Computed values

| Formula | Space group | Case | Functional | Remark | Result |
|---|---|---|---|---|---|
| F interstitial in amorphous In-Ga-O (In:Ga = 1:1) | - | electron chemical potential at the CBM, ½F₂ as the reservoir | HISS | a learned potential made the glass; not checked against measurements | standard deviation over sites of the formation energy (charge -1) 0.24 eV |
| Sc in place of one Si atom in the top plane of the Co/Si-terminated CoSi(100) surface | - | - | RPBE on rescaled rev-vdW-DF2 geometries | the same calculation in rev-vdW-DF2 missed its lab check on pure metals | segregation energy (from the like site 4.4 Å deep, negative if this site is favored) -1.10 eV |
| ferroelectric orthorhombic hafnia | - | hydrogen-aluminum pair (Hᵢ–Al_{Hf}), q = -1, S = 1/2, approximately C1 symmetry | hybrid DFT (HSE06) | this charge is never the stable one; the electron may be partly the host's own | net spin on all the Al atoms 0.00 electrons; net spin on all the H atoms 0.01 electrons; net spin on all the Hf atoms 0.63 electrons; net spin on all the O atoms 0.36 electrons |
| structural model 2 of GeO₂ on (001)-oriented Ge | - | Ge atom (bonded to 3 Ge at 2.46 to 2.51 Å; 0.0 Å from the defect's centre; 2.0 Å into the Ge from the interface) at a Ge dangling bond (backed by three Ge) (charge -1; 2.0 Å into the Ge from the interface) in a stack | HSE06 ΔSCF | atoms' shifts narrowly missed their lab check; one small model of the interface | core-level Ge 2p binding-energy shift (relative to the same atom without the defect) -1.03 eV |
| Zn2SnO4 (P4122) with F on 6.25% of the O sites (3.1×10²¹ cm⁻³) | - | periodic array of neutral dopants, site beside 3 Zn and 1 Sn, at the undoped r2SCAN lattice, site symmetry 1, no spin-orbit coupling | TASK on r²SCAN geometries | the same calculation in HSE06 missed its lab check; another form is close in energy, and other methods may prefer it | rise of the absorption edge (undoped host with as many electrons in rigid bands) 1.800 eV; optical effective mass (undoped host with as many electrons in rigid bands) 0.619 m_e; unscreened plasma energy (undoped host with as many electrons in rigid bands) 2.62 eV |
| wurtzite gallium(III) nitride | P6₃mc, #186 | interstitial molybdenum atom (Moᵢ), charge +3, spin 3/2, about Cs symmetry, nucleus: N with 4 Ga at 2.02 to 2.07 Å and 1 Mo at 2.19 Å, 2.19 Å from the atom with the most spin, mean of 2 alike | hybrid DFT (HSE06) | - | isotropic ¹⁴N hyperfine coupling a 1.65 MHz; axial ¹⁴N hyperfine coupling b (A∥ = a + 2b) -0.91 MHz; quadrupole coupling eQVzz/h of ¹⁴N -0.43 MHz; field-gradient asymmetry η 0.42; net spin on the atom (in its Voronoi cell) 0.107 electrons; net s spin on the atom (in its PAW sphere) 0.002 electrons |
| bcc Mo Σ3 (111)[11̄0] symmetric tilt grain boundary containing W solute | - | Mo substitutional site, 2.9 Å off the boundary plane, 1 solute/0.69 nm² | DFT (r2SCAN) | this method missed its lab check | segregation energy from a substitutional site in bulk Mo (negative if bound) 0.00 eV |
| pristine tungsten (110) substrate | - | surface W atom (bonded to 10 W, and to N and Sn of the adsorbate; 0.2 Å above the adsorbate-free surface's top heavy atom; one of 2 alike) beside intact adsorbed Sn(NMe2)4, adsorbed at a surface density of 0.88 × 10¹⁴ per cm² | PBEsol ΔSCF on r²SCAN+rVV10 geometries | its lab check passed, but had no case like this; at best metastable, as a reacted form is lower | core-level W 4f7/2 binding energy (from the Fermi level, calibrated to one measured line) 31.35 eV; core-level W 4f7/2 binding-energy shift (relative to the substrate's own line) -0.04 eV |
| gaseous Si(O)H2 | - | name: dihydridooxosilicon | G0W0@ωB97X-D3(BJ)//ωB97X-D3(BJ) | - | binding energy of occupied level 1 (counted from the highest, with levels of like energy grouped) 11.1 eV; binding energy of occupied level 2 (counted from the highest, with levels of like energy grouped) 11.8 eV; binding energy of occupied level 3 (counted from the highest, with levels of like energy grouped) 12.9 eV; binding energy of occupied level 4 (counted from the highest, with levels of like energy grouped) 14.4 eV; binding energy of occupied level 5 (counted from the highest, with levels of like energy grouped) 18.1 eV |
| hafnon (hafnium orthosilicate) | - | silicon-site boron (B_{Si}), overall spin moment 2 μB when the defect charge is +1, 1 μB when it is 0 | DFT (r2SCAN) | the same atoms are lower as another defect; one charge would lose its carrier to a band | mass-weighted displacement ΔQ between the charge states (+1/0) 2.21 amu^½ Å; largest displacement of an atom between the charge states (+1/0) 0.08 Å |
| intermediate complex in the ligand exchange NbI₅ + TiCl₄ → NbClI₄ + TiCl₃I in the gas phase | - | singlet state, after bond formation but before bond cleavage | PW6B95-D3(BJ)//ωB97X-D3(BJ) | not checked against measurements | enthalpy at 298 K relative to the separated reactants -44.0 kJ/mol |
| 4H-SiC | P63mc | Ru on Si's site, 4H polytype, hexagonal (h) Si site, charge +1, 1 unpaired electron, no free-carrier scattering, 1e20 defects/cm³, averaged over directions | PBEsol (partly with r²SCAN force constants) + T-matrix and Boltzmann transport | the same calculation in r2SCAN missed its lab check on dopants that give free carriers; the defect's scattering is probably a little low; leaves out scattering by the defect's spin or reorientation; rough, as its electronic state depends on the k-points; the force constants are rough; sensitive to a small gap between the defect's levels | lattice thermal conductivity at 300 K (free paths limited by boundaries to 20 nm) 24.2 W/(m K); lattice thermal conductivity at 300 K (free paths limited by boundaries to 100 nm) 49.3 W/(m K); lattice thermal conductivity at 300 K (free paths limited by boundaries to 1000 nm) 78.8 W/(m K) |